DFT results

1. In3Lu (space group Pm-3m): r²SCAN shear modulus 25 GPa, Young's modulus 65 GPa
2. Ru2LaP2 (space group I4/mmm): r²SCAN shear modulus 69 GPa, Young's modulus 174 GPa